compound  symmetry  system  functional  remark  result
Cu2GaScO4  P-3m1, trigonal  point defect Cu_{Sc}⁰, 32-atom supercell  PBEsol  -  calculated energy gap between occupied and unoccupied states 0.017 eV
LuBi2O4Cl  P4/mmm, tetragonal  point defect Ti_{Bi}, 25% Ti substitution  r2SCANh  -  calculated energy gap between occupied and unoccupied states 1.613 eV; M_tot per cell 1 μB; largest atomic spin magnetic moment 0.785 μB
LiYS2  R-3m  Ti substituting for Y, 25% Ti  PBE+U  -  calculated energy gap between occupied and unoccupied states 1.580 eV
Sc2Ge2Te5  P-3m1, trigonal  point defect Te_{Sc}⁰, 36-atom supercell  HSE06  -  calculated energy gap between occupied and unoccupied states 0.000 eV; M_tot per cell 1 μB; largest atomic spin magnetic moment 0.241 μB
ordered Cd0.5Zn0.5O  R3m, rhombohedral  -  LDA  -  calculated energy gap between occupied and unoccupied states 0.000 eV
BiSb5Te6  P3m1, trigonal  point defect Sn_{Sb} (site 3 of 5), sublattice concentration 1/15  r2SCAN+rVV10  -  calculated energy gap between occupied and unoccupied states 0.000 eV
CdZn5S3Se3  P3m1, trigonal  point defect Ga_{Zn} (site 3 of 5), 5% Ga substitution  LDA  doubtful: the moment doesn't fit the electron count, so bands are partly filled on this k-mesh  calculated energy gap between occupied and unoccupied states 0.000 eV
ordered In0.75Ga0.25Te0.25Se0.75  P3m1, trigonal  point defect Sb_{Te}, sublattice concentration 1/4  PBE+D3(BJ)  doubtful: the moment doesn't fit the electron count, so bands are partly filled on this k-mesh  calculated energy gap between occupied and unoccupied states 0.000 eV
Al2NP  P3m1, trigonal  point defect Si_{P}, sublattice concentration 1/9  HSE06  -  calculated energy gap between occupied and unoccupied states 0.000 eV
InGaN2  P3m1  C substituting for N (next to 4 Ga), under +2.4% of biaxial strain in the (0001) plane (on the ordered crystal's own axes), 6.25% C  HSEsol  -  calculated energy gap between occupied and unoccupied states 0.000 eV
α2-Ti3Al  -  point defect v_{Al}⁰, 24-atom supercell  PBEsol  -  calculated energy gap between occupied and unoccupied states 0.000 eV
ordered PbSn2Se1.5Te1.5  P2/m, monoclinic  -  PBE  -  calculated energy gap between occupied and unoccupied states 0.056 eV
BaScGeH  P-6m2  Sr substituting for Ba, 1 in 8  PW91  -  calculated energy gap between occupied and unoccupied states 0.000 eV
Ge2N2O  Cm, monoclinic  point defect v_{Ge}⁰, 30-atom supercell  HSE06@PBE  -  calculated energy gap between occupied and unoccupied states 1.763 eV; M_tot per cell 4 μB; largest atomic spin magnetic moment 0.413 μB
delafossite CuInO2  R-3m  Mg substituting for Cu, 1 in 7  PBE  -  calculated energy gap between occupied and unoccupied states 0.000 eV; calculated widest DOS gap near the Fermi level E_F 0.205 eV
InAl2P2As  P3m1, trigonal  point defect v_{P}⁰ (next to 3 Al and 1 In), 24-atom supercell  PBEsol  doubtful: the moment doesn't fit the electron count, so bands are partly filled on this k-mesh  calculated energy gap between occupied and unoccupied states 0.000 eV
2H-WSe2  -  point defect v_{W}⁰, 24-atom supercell  PBE  doubtful: the moment doesn't fit the electron count, so bands are partly filled on this k-mesh  calculated energy gap between occupied and unoccupied states 0.000 eV
Sn5GeSi10  P2  Mg substituting for Sn (site 2 of 4), 1 in 10  PBEsol  -  calculated energy gap between occupied and unoccupied states 0.000 eV
MoSTe  P-3m1, trigonal  -  PBE+D3(BJ)  -  calculated energy gap between occupied and unoccupied states 0.032 eV
In2GaAlN4  I-42m  neutral Ga vacancy, 32-atom cell  PBE  -  calculated energy gap between occupied and unoccupied states 0.000 eV
ordered Ge0.5Si0.5O2  C2221, orthorhombic  point defect P_{O} (site 1 of 2), sublattice concentration 1/16  PBEsol  -  calculated energy gap between occupied and unoccupied states 1.113 eV
InGaAlAs3  P3m1, trigonal  point defect B_{Al}, sublattice concentration 1/4  PBE  -  calculated energy gap between occupied and unoccupied states 0.000 eV
Sr2TlAsI2  P-6m2, hexagonal  point defect v_{As}⁰, +0.75% biaxial strain in the (0001) plane of the ordered structure, 24-atom supercell  PBE  -  calculated energy gap between occupied and unoccupied states 0.000 eV
ordered Sn0.25Si0.25Ge0.5  Pmm2, orthorhombic  -  r2SCAN  -  calculated energy gap between occupied and unoccupied states 0.138 eV
WMoSe4  P-3m1  neutral W vacancy, 36-atom cell  PBE+D3(BJ)  -  calculated energy gap between occupied and unoccupied states 0.000 eV
In3Sb2As  P21, monoclinic  -  PBE+rVV10L  -  calculated energy gap between occupied and unoccupied states 0.000 eV
Ba3In2O6  I4/mmm, tetragonal  point defect F_{O} (next to 1 In), 16.7% F substitution  PBEsol  -  calculated energy gap between occupied and unoccupied states 0.000 eV
GeSb4Te4  P-3m1, trigonal  point defect Sn_{Sb} (6-fold site), sublattice concentration 1/16  PBE  -  calculated energy gap between occupied and unoccupied states 0.000 eV
CdHgTe2  R3m  In substituting for Cd, 25% In  PBEsol  -  calculated energy gap between occupied and unoccupied states 0.000 eV
In2Ga3AsN4  P1, triclinic  point defect Sn_{Ga} (site 1 of 3), sublattice concentration 1/9  LDA  -  calculated energy gap between occupied and unoccupied states 0.000 eV
ordered In0.8Al0.2P  Cm, monoclinic  point defect v_{P}⁰ (site 3 of 5), 30-atom supercell  PBEsol  -  calculated energy gap between occupied and unoccupied states 0.000 eV
ordered Sn0.25Ge0.625Si0.125  P3m1, trigonal  -  B3LYP  doubtful  calculated energy gap between occupied and unoccupied states 0.092 eV